Formula & Case & Theory & Remark & Result \\
\hline
Ti solute at the Σ17 (530)[001] symmetrical tilt GB in bcc Mo & Mo-site substitution, d = 1.9 Å from the GB plane, GB area per solute 0.87 nm² & DFT (r2SCAN) & this method missed its lab check & E$_{seg}$ relative to a substitutional site in bulk Mo (negative if bound) 0.19 eV \\
Zr segregated to the coincidence interface between Mo(001) and TiN(001) & solute coverage 1 atom per 0.79 nm², 8:9 coincidence cell, 45° rotation, TiN strained -0.7% and -0.7% & DFT (r2SCAN) & not checked against measurements; an idealized interface, with no sites tried inside the TiN & minimum segregation energy over all sites, relative to a substitutional site in bulk Mo (negative if bound) -1.54 eV \\